First-principles data

[G0W0@ωB97X-D3(BJ)//ωB97X-D3(BJ)] gaseous ZnMe(Me-amd), name: (N,N'-dimethylacetamidinato)(methyl)zinc (remark: not checked against measurements): binding energy of the occupied level numbered 20 from the HOMO, degenerate sets counted once = 23.7 eV, binding energy of the occupied level numbered 21 from the HOMO, degenerate sets counted once = 26.4 eV, binding energy of the occupied level numbered 22 from the HOMO, degenerate sets counted once = 28.9 eV
[G0W0@ωB97X-D3(BJ)//ωB97X-D3(BJ)] gaseous Zn(MeCp)2, name: bis(methylcyclopentadienyl)zinc (remark: not checked against measurements): binding energy of the occupied level numbered 20 from the HOMO, degenerate sets counted once = 17.0 eV, binding energy of the occupied level numbered 21 from the HOMO, degenerate sets counted once = 17.2 eV, binding energy of the occupied level numbered 22 from the HOMO, degenerate sets counted once = 17.7 eV, binding energy of the occupied level numbered 23 from the HOMO, degenerate sets counted once = 18.1 eV, binding energy of the occupied level numbered 24 from the HOMO, degenerate sets counted once = 20.9 eV, binding energy of the occupied level numbered 25 from the HOMO, degenerate sets counted once = 21.5 eV
[G0W0@ωB97X-D3(BJ)//ωB97X-D3(BJ)] gaseous SiF3(dmae), name: (2-dimethylaminoethoxy)trifluorosilane (remark: not checked against measurements): binding energy of the occupied level numbered 20 from the HOMO, degenerate sets counted once = 20.5 eV, binding energy of the occupied level numbered 21 from the HOMO, degenerate sets counted once = 22.4 eV, binding energy of the occupied level numbered 22 from the HOMO, degenerate sets counted once = 24.0 eV, binding energy of the occupied level numbered 23 from the HOMO, degenerate sets counted once = 24.8 eV, binding energy of the occupied level numbered 24 from the HOMO, degenerate sets counted once = 29.8 eV, binding energy of the occupied level numbered 25 from the HOMO, degenerate sets counted once = 31.9 eV
[G0W0@ωB97X-D3(BJ)//ωB97X-D3(BJ)] gaseous GaMe2(hfac), name: (hexafluoroacetylacetonato)dimethylgallium (remark: not checked against measurements): binding energy of the occupied level numbered 20 from the HOMO, degenerate sets counted once = 22.0 eV, binding energy of the occupied level numbered 21 from the HOMO, degenerate sets counted once = 22.3 eV, binding energy of the occupied level numbered 22 from the HOMO, degenerate sets counted once = 22.3 eV, binding energy of the occupied level numbered 23 from the HOMO, degenerate sets counted once = 24.1 eV, binding energy of the occupied level numbered 24 from the HOMO, degenerate sets counted once = 24.9 eV, binding energy of the occupied level numbered 25 from the HOMO, degenerate sets counted once = 26.0 eV
[G0W0@ωB97X-D3(BJ)//ωB97X-D3(BJ)] gaseous GaCl2(hfac), name: dichloro(hexafluoroacetylacetonato)gallium (remark: not checked against measurements): binding energy of the occupied level numbered 20 from the HOMO, degenerate sets counted once = 21.2 eV, binding energy of the occupied level numbered 21 from the HOMO, degenerate sets counted once = 22.0 eV, binding energy of the occupied level numbered 22 from the HOMO, degenerate sets counted once = 22.9 eV, binding energy of the occupied level numbered 23 from the HOMO, degenerate sets counted once = 24.6 eV, binding energy of the occupied level numbered 24 from the HOMO, degenerate sets counted once = 24.7 eV, binding energy of the occupied level numbered 25 from the HOMO, degenerate sets counted once = 25.1 eV
[G0W0@ωB97X-D3(BJ)//ωB97X-D3(BJ)] gaseous SbCl3(py), name: trichloro(pyridine)antimony (remark: not checked against measurements): binding energy of the occupied level numbered 20 from the HOMO, degenerate sets counted once = 23.8 eV, binding energy of the occupied level numbered 21 from the HOMO, degenerate sets counted once = 24.4 eV, binding energy of the occupied level numbered 22 from the HOMO, degenerate sets counted once = 25.0 eV, binding energy of the occupied level numbered 23 from the HOMO, degenerate sets counted once = 25.3 eV, binding energy of the occupied level numbered 24 from the HOMO, degenerate sets counted once = 25.9 eV, binding energy of the occupied level numbered 25 from the HOMO, degenerate sets counted once = 29.9 eV
[G0W0@ωB97X-D3(BJ)//ωB97X-D3(BJ)] gaseous Ga(C5Me5)Me2, name: dimethyl(pentamethylcyclopentadienyl)gallium (remark: not checked against measurements): binding energy of the occupied level numbered 20 from the HOMO, degenerate sets counted once = 24.8 eV, binding energy of the occupied level numbered 21 from the HOMO, degenerate sets counted once = 24.9 eV, binding energy of the occupied level numbered 22 from the HOMO, degenerate sets counted once = 24.9 eV, binding energy of the occupied level numbered 23 from the HOMO, degenerate sets counted once = 26.5 eV
[G0W0@ωB97X-D3(BJ)//ωB97X-D3(BJ)] gaseous Sn(CH2Ph)Cl3, name: (benzyl)trichlorotin (remark: not checked against measurements): binding energy of the occupied level numbered 20 from the HOMO, degenerate sets counted once = 24.7 eV, binding energy of the occupied level numbered 21 from the HOMO, degenerate sets counted once = 25.5 eV, binding energy of the occupied level numbered 22 from the HOMO, degenerate sets counted once = 26.9 eV
[G0W0@ωB97X-D3(BJ)//ωB97X-D3(BJ)] gaseous Zn(OH)(acac), name: (acetylacetonato)(hydroxo)zinc (remark: not checked against measurements): binding energy of the occupied level numbered 20 from the HOMO, degenerate sets counted once = 18.6 eV, binding energy of the occupied level numbered 21 from the HOMO, degenerate sets counted once = 19.8 eV, binding energy of the occupied level numbered 22 from the HOMO, degenerate sets counted once = 23.0 eV, binding energy of the occupied level numbered 23 from the HOMO, degenerate sets counted once = 24.3 eV, binding energy of the occupied level numbered 24 from the HOMO, degenerate sets counted once = 25.1 eV, binding energy of the occupied level numbered 25 from the HOMO, degenerate sets counted once = 29.0 eV